Calculated properties

We ran RPBE + a Boltzmann size-effect model on Y2Rh3Ge [R-3m] (averaged over orientations, single crystal with fully diffuse surfaces) (remark: not checked against measurements; its bulk resistivity comes from a calculation that missed its lab check) and found that its ρ(295 K) of a square wire, w = h = 5 nm is 71.2 μΩ-cm, its ρ(295 K) of a square wire, w = h = 10 nm is 52.8 μΩ-cm, its ρ(295 K) of a square wire, w = h = 20 nm is 43.7 μΩ-cm and its ρ(295 K) of a square wire, w = h = 50 nm is 38.5 μΩ-cm.
When half-Heusler MgNiBi (orientation-averaged, single crystal, diffuse surface scattering (p = 0)) is calculated with PBEsol + a Boltzmann size-effect model (remark: not checked against measurements; its bulk resistivity comes from a calculation that missed its lab check), the ρ(295 K) of a square wire, w = h = 5 nm is 31.7 μΩ-cm, the ρ(295 K) of a square wire, w = h = 10 nm is 20.6 μΩ-cm, the ρ(295 K) of a square wire, w = h = 20 nm is 14.9 μΩ-cm and the ρ(295 K) of a square wire, w = h = 50 nm is 11.6 μΩ-cm.
We ran r2SCAN + a Boltzmann size-effect model on 2H Cu3Al martensite ((010) top surface, current along [100], single crystal, fully diffuse surfaces, setting with a < b) (remark: not checked against measurements; its bulk resistivity comes from a calculation that missed its lab check) and found that its ρ(295 K) of a square wire, w = h = 5 nm is 18.8 μΩ-cm, its ρ(295 K) of a square wire, w = h = 10 nm is 11.1 μΩ-cm and its ρ(295 K) of a square wire, w = h = 20 nm is 7.15 μΩ-cm.
When Ni2ScAl [Fm-3m] (averaged over orientations, single crystal with fully diffuse surfaces) is calculated with PBEsol + a Boltzmann size-effect model (remark: not checked against measurements; its bulk resistivity comes from a calculation that missed its lab check), the ρ(295 K) of a square wire, w = h = 5 nm is 32.6 μΩ-cm, the ρ(295 K) of a square wire, w = h = 10 nm is 22.3 μΩ-cm, the ρ(295 K) of a square wire, w = h = 20 nm is 17.3 μΩ-cm and the ρ(295 K) of a square wire, w = h = 50 nm is 14.5 μΩ-cm.
When D022 Al3Ta (D0_22 structure, (110) single crystal, transport along [1-11], fully diffuse surface scattering (p = 0)) is calculated with r2SCAN + a Boltzmann size-effect model (remark: not checked against measurements; its bulk resistivity comes from a calculation that missed its lab check), the ρ(295 K) of a square wire, w = h = 5 nm is 136 μΩ-cm, the ρ(295 K) of a square wire, w = h = 10 nm is 84.3 μΩ-cm and the ρ(295 K) of a square wire, w = h = 20 nm is 56.2 μΩ-cm.
We ran r2SCAN + a Boltzmann size-effect model on YCu2Si2 [I4/mmm] ((001)-oriented single crystal, current in the (001) plane at 90° to [100], completely diffuse boundary scattering at the surfaces) (remark: not checked against measurements; its bulk resistivity comes from a calculation that missed its lab check) and found that its ρ(295 K) of a square wire, w = h = 5 nm is 48.9 μΩ-cm, its ρ(295 K) of a square wire, w = h = 10 nm is 29.1 μΩ-cm and its ρ(295 K) of a square wire, w = h = 20 nm is 19.1 μΩ-cm.
We ran r2SCAN + a Boltzmann size-effect model on LuRu [Pm-3m] (monocrystalline with (001) top facet, current flow along [100], zero surface specularity) (remark: not checked against measurements; its bulk resistivity comes from a calculation that missed its lab check) and found that its ρ(295 K) of a square wire, w = h = 5 nm is 16.7 μΩ-cm, its ρ(295 K) of a square wire, w = h = 10 nm is 11.8 μΩ-cm and its ρ(295 K) of a square wire, w = h = 20 nm is 9.27 μΩ-cm.
We ran r2SCAN + a Boltzmann size-effect model on Pt2Mo-type VNi2 [Immm] ((101)-oriented single crystal, current in the (101) plane at 90° to [010], completely diffuse boundary scattering at the surfaces) (remark: not checked against measurements; its bulk resistivity comes from a calculation that missed its lab check) and found that its ρ(295 K) of a square wire, w = h = 5 nm is 94.6 μΩ-cm, its ρ(295 K) of a square wire, w = h = 10 nm is 66.5 μΩ-cm and its ρ(295 K) of a square wire, w = h = 20 nm is 52.5 μΩ-cm.
When V3PN [Cmcm] (monocrystalline with (010) top facet, current flow along [100], zero surface specularity) is calculated with r2SCAN + a Boltzmann size-effect model (remark: not checked against measurements; its bulk resistivity comes from a calculation that missed its lab check; the mean free path is too short for Boltzmann transport to be reliable), the ρ(295 K) of a square wire, w = h = 5 nm is 76.5 μΩ-cm, the ρ(295 K) of a square wire, w = h = 10 nm is 66.6 μΩ-cm and the ρ(295 K) of a square wire, w = h = 20 nm is 61.9 μΩ-cm.
When delta-Ni2Al3 ((0001)-oriented single crystal, current in the (0001) plane at 90° to [11-20], completely diffuse boundary scattering at the surfaces) is calculated with r2SCAN + a Boltzmann size-effect model (remark: not checked against measurements; its bulk resistivity comes from a calculation that missed its lab check), the ρ(295 K) of a square wire, w = h = 5 nm is 25.3 μΩ-cm, the ρ(295 K) of a square wire, w = h = 10 nm is 15.0 μΩ-cm and the ρ(295 K) of a square wire, w = h = 20 nm is 9.65 μΩ-cm.
We ran r2SCAN + a Boltzmann size-effect model on CaNi2Ge2 [I4/mmm] ((100)-oriented single crystal, current in the (100) plane at 90° to [010], completely diffuse boundary scattering at the surfaces) (remark: not checked against measurements; its bulk resistivity comes from a calculation that missed its lab check) and found that its ρ(295 K) of a square wire, w = h = 5 nm is 31.0 μΩ-cm, its ρ(295 K) of a square wire, w = h = 10 nm is 23.9 μΩ-cm and its ρ(295 K) of a square wire, w = h = 20 nm is 20.0 μΩ-cm.
We ran r2SCAN + a Boltzmann size-effect model on SrNi3Ge2 [P63/mmc] ((10-11) top surface, current in that plane and perpendicular to [-12-10], single crystal with fully diffuse surfaces) (remark: not checked against measurements; its bulk resistivity comes from a calculation that missed its lab check) and found that its ρ(295 K) of a square wire, w = h = 5 nm is 588 μΩ-cm, its ρ(295 K) of a square wire, w = h = 10 nm is 381 μΩ-cm and its ρ(295 K) of a square wire, w = h = 20 nm is 276 μΩ-cm.
When LaPt [Cmcm] (monocrystalline with (010) top facet, current flow along [100], zero surface specularity) is calculated with r2SCAN + a Boltzmann size-effect model (remark: not checked against measurements; its bulk resistivity comes from a calculation that missed its lab check), the ρ(295 K) of a square wire, w = h = 5 nm is 37.9 μΩ-cm, the ρ(295 K) of a square wire, w = h = 10 nm is 28.2 μΩ-cm and the ρ(295 K) of a square wire, w = h = 20 nm is 23.5 μΩ-cm.
We ran r2SCAN + a Boltzmann size-effect model on L12 HfIr3 (orientation-averaged, single crystal, diffuse surface scattering (p = 0)) (remark: not checked against measurements; its bulk resistivity comes from a calculation that missed its lab check) and found that its ρ(295 K) of a square wire, w = h = 5 nm is 27.8 μΩ-cm, its ρ(295 K) of a square wire, w = h = 10 nm is 19.2 μΩ-cm, its ρ(295 K) of a square wire, w = h = 20 nm is 14.8 μΩ-cm and its ρ(295 K) of a square wire, w = h = 50 nm is 12.2 μΩ-cm.
When C40 NbSi2 [P6_222] (monocrystalline with (10-10) top facet, current flow along [-12-10], zero surface specularity) is calculated with r2SCAN + a Boltzmann size-effect model (remark: not checked against measurements; its bulk resistivity comes from a calculation that missed its lab check), the ρ(295 K) of a square wire, w = h = 5 nm is 70.4 μΩ-cm, the ρ(295 K) of a square wire, w = h = 10 nm is 55.3 μΩ-cm and the ρ(295 K) of a square wire, w = h = 20 nm is 47.4 μΩ-cm.
When Mg2Rh [I4/mmm] (averaged over orientations, single crystal with fully diffuse surfaces) is calculated with r2SCAN+SOC + a Boltzmann size-effect model (remark: not checked against measurements; its bulk resistivity comes from a calculation that missed its lab check), the ρ(295 K) of a square wire, w = h = 5 nm is 32.2 μΩ-cm, the ρ(295 K) of a square wire, w = h = 10 nm is 19.3 μΩ-cm, the ρ(295 K) of a square wire, w = h = 20 nm is 12.7 μΩ-cm and the ρ(295 K) of a square wire, w = h = 50 nm is 8.71 μΩ-cm.
We ran RPBE + a Boltzmann size-effect model on D022 NbPd3 [I4/mmm] (averaged over orientations, single crystal with fully diffuse surfaces) (remark: not checked against measurements; its bulk resistivity comes from a calculation that missed its lab check) and found that its ρ(295 K) of a square wire, w = h = 5 nm is 46.5 μΩ-cm, its ρ(295 K) of a square wire, w = h = 10 nm is 31.1 μΩ-cm, its ρ(295 K) of a square wire, w = h = 20 nm is 23.2 μΩ-cm and its ρ(295 K) of a square wire, w = h = 50 nm is 18.5 μΩ-cm.
We ran PBEsol + a Boltzmann size-effect model on CsCl-type RhAl (orientation-averaged, single crystal, diffuse surface scattering (p = 0)) (remark: not checked against measurements; its bulk resistivity comes from a calculation that missed its lab check) and found that its ρ(295 K) of a square wire, w = h = 5 nm is 38.5 μΩ-cm, its ρ(295 K) of a square wire, w = h = 10 nm is 22.2 μΩ-cm, its ρ(295 K) of a square wire, w = h = 20 nm is 13.7 μΩ-cm and its ρ(295 K) of a square wire, w = h = 50 nm is 8.19 μΩ-cm.
When NbRh [Pmma] (orientation-averaged, single crystal, diffuse surface scattering (p = 0)) is calculated with PBEsol + a Boltzmann size-effect model (remark: not checked against measurements; its bulk resistivity comes from a calculation that missed its lab check; the lattice has imaginary phonons at 295 K in one or more functionals), the ρ(295 K) of a square wire, w = h = 5 nm is 53.0 μΩ-cm, the ρ(295 K) of a square wire, w = h = 10 nm is 43.8 μΩ-cm, the ρ(295 K) of a square wire, w = h = 20 nm is 39.4 μΩ-cm and the ρ(295 K) of a square wire, w = h = 50 nm is 36.9 μΩ-cm.
When Ni2In3 [P-3m1] (averaged over orientations, single crystal with fully diffuse surfaces) is calculated with PBEsol + a Boltzmann size-effect model (remark: not checked against measurements; its bulk resistivity comes from a calculation that missed its lab check), the ρ(295 K) of a square wire, w = h = 5 nm is 36.8 μΩ-cm, the ρ(295 K) of a square wire, w = h = 10 nm is 22.2 μΩ-cm, the ρ(295 K) of a square wire, w = h = 20 nm is 14.6 μΩ-cm and the ρ(295 K) of a square wire, w = h = 50 nm is 10.1 μΩ-cm.
We ran PBEsol + a Boltzmann size-effect model on tetragonal WSi2 [I4/mmm] (orientation-averaged, single crystal, diffuse surface scattering (p = 0)) (remark: not checked against measurements; its bulk resistivity comes from a calculation that missed its lab check) and found that its ρ(295 K) of a square wire, w = h = 5 nm is 108 μΩ-cm, its ρ(295 K) of a square wire, w = h = 10 nm is 59.9 μΩ-cm, its ρ(295 K) of a square wire, w = h = 20 nm is 35.5 μΩ-cm and its ρ(295 K) of a square wire, w = h = 50 nm is 20.6 μΩ-cm.
When HfCo2Si2 [I4/mmm] (monocrystalline with (100) top facet, current flow along [010], zero surface specularity) is calculated with r2SCAN + a Boltzmann size-effect model (remark: not checked against measurements; its bulk resistivity comes from a calculation that missed its lab check), the ρ(295 K) of a square wire, w = h = 5 nm is 54.6 μΩ-cm, the ρ(295 K) of a square wire, w = h = 10 nm is 36.7 μΩ-cm and the ρ(295 K) of a square wire, w = h = 20 nm is 27.1 μΩ-cm.
We ran r2SCAN+SOC + a Boltzmann size-effect model on Li2AgSn [F-43m] (orientation-averaged, single crystal, diffuse surface scattering (p = 0)) (remark: not checked against measurements; its bulk resistivity comes from a calculation that missed its lab check) and found that its ρ(295 K) of a square wire, w = h = 5 nm is 33.5 μΩ-cm, its ρ(295 K) of a square wire, w = h = 10 nm is 21.4 μΩ-cm, its ρ(295 K) of a square wire, w = h = 20 nm is 15.2 μΩ-cm and its ρ(295 K) of a square wire, w = h = 50 nm is 11.6 μΩ-cm.
We ran r2SCAN + a Boltzmann size-effect model on Au2ScAl [Fm-3m] ((111)-oriented single crystal, current in the (111) plane at 90° to [10-1], completely diffuse boundary scattering at the surfaces) (remark: not checked against measurements; its bulk resistivity comes from a calculation that missed its lab check; the phonons aren't converged; the lattice has imaginary phonons at 295 K in one or more functionals) and found that its ρ(295 K) of a square wire, w = h = 5 nm is 64.1 μΩ-cm, its ρ(295 K) of a square wire, w = h = 10 nm is 52.8 μΩ-cm and its ρ(295 K) of a square wire, w = h = 20 nm is 47.4 μΩ-cm.
We ran r2SCAN + a Boltzmann size-effect model on D022 HfGa3 ((111)-oriented single crystal, current in the (111) plane at 90° to [1-10], completely diffuse boundary scattering at the surfaces) (remark: not checked against measurements; its bulk resistivity comes from a calculation that missed its lab check) and found that its ρ(295 K) of a square wire, w = h = 5 nm is 41.4 μΩ-cm, its ρ(295 K) of a square wire, w = h = 10 nm is 26.7 μΩ-cm and its ρ(295 K) of a square wire, w = h = 20 nm is 19.2 μΩ-cm.
When A15 Mo3Si [Pm-3n] (orientation-averaged, single crystal, diffuse surface scattering (p = 0)) is calculated with r2SCAN + a Boltzmann size-effect model (remark: not checked against measurements; its bulk resistivity comes from a calculation that missed its lab check), the ρ(295 K) of a square wire, w = h = 5 nm is 31.4 μΩ-cm, the ρ(295 K) of a square wire, w = h = 10 nm is 21.9 μΩ-cm, the ρ(295 K) of a square wire, w = h = 20 nm is 17.2 μΩ-cm and the ρ(295 K) of a square wire, w = h = 50 nm is 14.6 μΩ-cm.
When A15 Mo3Sn (orientation-averaged, single crystal, diffuse surface scattering (p = 0)) is calculated with RPBE + a Boltzmann size-effect model (remark: not checked against measurements; its bulk resistivity comes from a calculation that missed its lab check), the ρ(295 K) of a square wire, w = h = 5 nm is 38.9 μΩ-cm, the ρ(295 K) of a square wire, w = h = 10 nm is 28.9 μΩ-cm, the ρ(295 K) of a square wire, w = h = 20 nm is 24.1 μΩ-cm and the ρ(295 K) of a square wire, w = h = 50 nm is 21.4 μΩ-cm.
We ran r2SCAN + a Boltzmann size-effect model on CaCo2Si2 [I4/mmm] ((111)-oriented single crystal, current in the (111) plane at 90° to [1-10], completely diffuse boundary scattering at the surfaces) (remark: not checked against measurements; its bulk resistivity comes from a calculation that missed its lab check) and found that its ρ(295 K) of a square wire, w = h = 5 nm is 31.7 μΩ-cm, its ρ(295 K) of a square wire, w = h = 10 nm is 20.0 μΩ-cm and its ρ(295 K) of a square wire, w = h = 20 nm is 14.1 μΩ-cm.
We ran r2SCAN + a Boltzmann size-effect model on WRh3 [P6_3/mmc] (orientation-averaged, single crystal, diffuse surface scattering (p = 0)) (remark: not checked against measurements; its bulk resistivity comes from a calculation that missed its lab check) and found that its ρ(295 K) of a square wire, w = h = 5 nm is 44.9 μΩ-cm, its ρ(295 K) of a square wire, w = h = 10 nm is 33.3 μΩ-cm, its ρ(295 K) of a square wire, w = h = 20 nm is 27.3 μΩ-cm and its ρ(295 K) of a square wire, w = h = 50 nm is 23.7 μΩ-cm.
We ran r2SCAN + a Boltzmann size-effect model on LiCu2Si [Fm-3m] (monocrystalline with (110) top facet, current flow along [1-10], zero surface specularity) (remark: not checked against measurements; its bulk resistivity comes from a calculation that missed its lab check) and found that its ρ(295 K) of a square wire, w = h = 5 nm is 24.3 μΩ-cm, its ρ(295 K) of a square wire, w = h = 10 nm is 14.8 μΩ-cm and its ρ(295 K) of a square wire, w = h = 20 nm is 9.87 μΩ-cm.
When AlB2 [P6/mmm] ((0001)-oriented single crystal, current in the (0001) plane at 90° to [11-20], completely diffuse boundary scattering at the surfaces) is calculated with r2SCAN + a Boltzmann size-effect model (remark: not checked against measurements; its bulk resistivity comes from a calculation that missed its lab check), the ρ(295 K) of a square wire, w = h = 5 nm is 26.7 μΩ-cm, the ρ(295 K) of a square wire, w = h = 10 nm is 15.6 μΩ-cm and the ρ(295 K) of a square wire, w = h = 20 nm is 9.84 μΩ-cm.
When Ti3SiC2 [P6_3/mmc] (monocrystalline with (0001) top facet, current flow along [11-20], zero surface specularity) is calculated with r2SCAN + a Boltzmann size-effect model (remark: not checked against measurements; its bulk resistivity comes from a calculation that missed its lab check), the ρ(295 K) of a square wire, w = h = 5 nm is 44.3 μΩ-cm, the ρ(295 K) of a square wire, w = h = 10 nm is 30.5 μΩ-cm and the ρ(295 K) of a square wire, w = h = 20 nm is 23.6 μΩ-cm.